First-principles data

Calculations on ScCuOTe (P4/nmm) with SCAN+rVV10 yield a formation enthalpy of -1.88 eV atom⁻¹.
With vdW-DF-C09, we obtain for MgHgO2 (R-3m) (+2.4% axial strain in the [0001] direction) a mean atomic volume of 13.6 Å³/atom.